## zinc-blende SiC, Ti at an interstitial site (Tiᵢ), defect charge of +4
GGA-PBEsol results
remark: from a small supercell, whose images affect the defect strongly
distance from Ti to C (the 4 nearest C): 1.92 Å
stretching force constant between Ti and C (the 4 nearest C): 17.4 eV/Å²
distance from Ti to Si (the 6 nearest Si): 2.41 Å
stretching force constant between Ti and Si (the 6 nearest Si): 11.0 eV/Å²